[transition-state theory on HSE06-D3(BJ)//r2SCAN+rVV10 (no better than guessing on published processes)] hydrogen-terminated silicon (100) (2×1, one hydrogen per dimer atom) compared to amorphous SiO2 with 4.1 OH groups per square nanometer, initial uptake of HfI4 with no inhibitor, precursor gas at 10 Pa (remark: r2SCAN+rVV10 missed its lab check on sticking probabilities; first steps on ideal surfaces, not a film's selectivity; one patch of a glass that a learned potential made; the limits are for a further step that takes 1 s or no time; the reference surface relaxed to a lower form; the slab has a lower form; this approach missed its lab check on selectivity): lower limit of log10 of the uptake rate on H-terminated Si over that on SiO2 (150 °C) = -14.0, lower limit of log10 of the uptake rate on H-terminated Si over that on SiO2 (250 °C) = -12.4, lower limit of log10 of the uptake rate on H-terminated Si over that on SiO2 (350 °C) = -11.2, upper limit of log10 of the uptake rate on H-terminated Si over that on SiO2 (150 °C) = -6.9, upper limit of log10 of the uptake rate on H-terminated Si over that on SiO2 (250 °C) = -6.6, upper limit of log10 of the uptake rate on H-terminated Si over that on SiO2 (350 °C) = -6.4